DFT results

Task: estimate the HSE06 result for the (001) surface of GeSi3 (space group Pmmn) (21.9 Å film, hydrogen-capped).
Answer: electron affinity (EA) 3.7 eV

Q: What does TM give for the RbInPo (001) surface (space group Cmcm, No. 63) (film thickness 8.3 Å)?
A: The electron affinity (EA) is 2.8 eV.

Q: What does mBEEF give for the (010) surface of Ga3NP2 (space group Imm2) (16.4 Å film)?
A: The electron affinity (EA) is 5.0 eV.

Task: estimate the PBEsol result for the (110) face of lithium barium gallium phosphide LiBaGaP2 (space group C2/m, No. 12) (film thickness 7.6 Å).
Answer: electron affinity (EA) 3.2 eV

Q: What does N12-SX give for the (110) surface of Cd2OTe (space group I-42d) (4.1 Å film) (remark: doubtful: this k-mesh is coarse for a metal)?
A: The electron affinity (EA) is 3.2 eV.

Task: estimate the rMS-RPBEl result for the InAl4PAs4 (010) surface (space group Cm, No. 8) (film thickness 6.1 Å).
Answer: electron affinity (EA) 4.8 eV

Task: estimate the PBEsol result for the Cs2RuO2Cl4 (100) surface (space group I4/mmm, No. 139) (film thickness 14.5 Å).
Answer: electron affinity (EA) 5.1 eV

Task: estimate the PBEsol result for the Al2GaB3N6 (10-10) surface (space group P31m, No. 157) (film thickness 8.6 Å).
Answer: electron affinity (EA) 2.5 eV

Q: What does PBEsol give for the Pb2SeTe (100) surface (space group I4_1/amd, No. 141) (film thickness 9.4 Å)?
A: The electron affinity (EA) is 3.9 eV.

Task: estimate the HSEsol result for the (010) face of aluminum oxide Al2O3 (space group C2/c, No. 15) (film thickness 11.5 Å).
Answer: electron affinity (EA) 3.0 eV
Measurements on Al2O3 (phase not stated) find an electron affinity of 1.35 eV.

Q: What does PBEsol give for the (010) face of mercury zinc oxide HgZn2O3 (space group Fdd2, No. 43) (film thickness 10.2 Å)?
A: The electron affinity (EA) is 5.2 eV.

Q: What does r2SCAN give for a (100) surface slab of mercury zinc sulfide HgZnS2 (ca. 10 Å thick, in the ordered crystal's own setting, outermost S sites occupied by Te)?
A: The electron affinity (EA) is 4.0 eV.

Task: estimate the HSE06 result for the SnGe3Se3Te (010) surface (space group Cm, No. 8) (film thickness 6.1 Å).
Answer: electron affinity (EA) 4.1 eV

Q: What does HSE06 give for the KCaSbI6 (11-20) surface (space group P312, No. 149) (film thickness 11.8 Å)?
A: The electron affinity (EA) is 4.0 eV.

Task: estimate the rMS-RPBEl result for the In3SbS6 (010) surface (space group P2_1/m, No. 11) (film thickness 3.8 Å).
Answer: electron affinity (EA) 3.9 eV

Task: estimate the r2SCAN result for the (11-20) surface of Sr2Au2PAs (space group P-6m2) (11.0 Å film).
Answer: electron affinity (EA) 3.6 eV